monoclinic Be3MgCd2Se6 [C2]; PBEsol; mean electronic relative permittivity: 6.469; long-wavelength refractive index (mean over directions): 2.543
tetragonal LiCuGa2Se4 [I-4], +0.75% uniaxial strain along [110]; HISS; calculated band gap: 2.5 eV
cubic Ca2ZrMnO6 [Fm-3m]; r²SCAN (remark: not the ground state); formation energy: -3.0 eV/atom
MgAgCu2 [I-4m2]; PBEsol; resistivity at 300 K: 4 μΩ cm
rhombohedral Au2In2CuSb [R3m]; HSE06; volume: 22 Å³/atom
monoclinic TiSnS3Se [C2/m]; PBEsol (remark: without LO-TO splitting); highest zone-center phonon: 343 cm-1
cubic TiS2 [Fd-3m]; HSE06; calculated smallest direct gap: 0.252 eV
tetragonal Y3Ag2Al [P4/mmm]; r²SCAN; lattice constant a: 3.601 Å; lattice constant c: 10.98 Å; density: 5.939 g/cm³; mean distance to the nearest neighbour: 3.124 Å
rhombohedral CaHgI2 [R-3m], +3% biaxial strain in the (11-20) plane; PBEsol; calculated smallest direct gap: 3.243 eV
tetragonal NaMg4PAs2 [P4/mmm]; GW (G₀W₀@HSE06); calculated band gap: 1.6 eV
trigonal LaIrBiO6 [P312]; r2SCAN+rVV10; magnetic moment: 0.1 μB/atom
transjordanite (Ni2P); r²SCAN; resistivity at 300 K: 42 μΩ cm [measured: resistivity 32 μΩ cm (293 K)]